Q: What does PBE give for In$_{3}$Al$_{2}$BP$_{3}$Sb$_{3}$ (P31m, #157) (remark: doubtful: it includes the strain energy of another functional's geometry)?
A: The energy of mixing from InAlPSb and InBPSb in the P3m1 structure is -13.76 meV/atom.